the reaction HCOOH* → COOH* + H* on Ir(111) precovered with 11.6 F per nm², 1.03 nm² cell
functional: optB88-vdW//rev-vdW-DF2
remark: not checked against measurements
reaction energy with each species adsorbed separately: -0.18 eV

gas-phase ion-pair formation e⁻ + Rh(EtCp) → Rh⁺ + EtCp⁻ + e⁻
functional: ωB97M-V//ωB97X-D3(BJ)
remark: not checked against measurements; an atom's spin-orbit lowering may be too small
0 K thermochemical limit for the reaction: 8.67 eV